DFT results

r2SCAN + T-matrix and Boltzmann transport run on 4H-silicon carbide, O_C, 4H structure, h site of the C sublattice, defect charge +1, 1 unpaired e⁻, 1 × 10^20 defects per cm³, scattering by free carriers omitted, mean over directions (remark: this method missed its lab check on dopants that give free carriers; the defect's scattering is probably a little low; leaves out scattering by the defect's spin or reorientation) finished: lattice thermal conductivity at 200 K = 364 W/(m K), lattice thermal conductivity at 400 K = 151 W/(m K), lattice thermal conductivity at 600 K = 101 W/(m K)